## dissociation of adsorbed CH3CH(CH3)OH into adsorbed CH3CH(CH2)OH and H on CH2CHCH2-precovered Ir(111) (2.9 CH2CHCH2 per nm²), in-plane cell area 1.03 nm²
optB88-vdW//rev-vdW-DF2 results
remark: the same calculation in rev-vdW-DF2 missed its lab check on clean surfaces' barriers; the layer rearranges into a higher form than its reference, and a lower one may exist; any barrier to entering the layer is left out
saddle-point energy with respect to the gaseous reactant: 0.39 eV

## CH3CH(CH3)OH(ads) → CH3C(CH3)OH(ads) + H(ads) on Ru(0001) at a PhEt precoverage of 1.3 nm⁻², 1.59 nm² cell, PhEt: ethylbenzene
r2SCAN+rVV10//rev-vdW-DF2 results
remark: the same calculation in rev-vdW-DF2 missed its lab check on clean surfaces' barriers; any barrier to entering the layer is left out
saddle-point energy with respect to the gaseous reactant: -0.22 eV

## reaction MoCp(CO)2(NO)* → Mo(cyclo[CCHCHCHCH])(CO)2(NO)* + H* on Mo(110) precovered with 9.1 CO per nm², in-plane cell area 1.75 nm²
rev-vdW-DF2 results
remark: this method missed its lab check on clean surfaces' barriers; the barrier may be too high, as the path starts above the reactants' lowest state; the layer rearranges into a higher form than its reference, and a lower one may exist; any barrier to entering the layer is left out
saddle-point energy with respect to the gaseous reactant: -2.30 eV

## reaction RhCp(CO)2* → Rh(cyclo[CCHCHCHCH])(CO)2* + H* on Rh(211) precovered with 11.2 H per nm², in-plane cell area 1.78 nm²
RPBE//rev-vdW-DF2 results
remark: the barrier may be too low, as DFT didn't follow the whole path; DFT didn't follow the whole path; the saddle is mainly another motion than the bond's breaking
saddle-point energy with respect to the gaseous reactant: -0.42 eV

## the reaction Co(tmeda)Cl2* → CoCl2* + tmeda* on Si-terminated CoSi2(111) precovered with 2.7 N(CH3)2 per nm², 1.49 nm² cell, tmeda: tetramethylethylenediamine
rev-vdW-DF2 results
remark: this method missed its lab check on clean surfaces' barriers; DFT didn't follow the whole path; further bonds break past the saddle
saddle-point energy with respect to the gaseous reactant: -1.00 eV